Computed values

| formula | symmetry | theory | electron drift mobility in the photodiode [cm2/V·s] | photodiode hole mobility μ_h [cm2/V·s] |
|---|---|---|---|---|
| ZnAlSbTe | #160 | AMSET (on r²SCAN's bands) | 873.2 | 196.0 |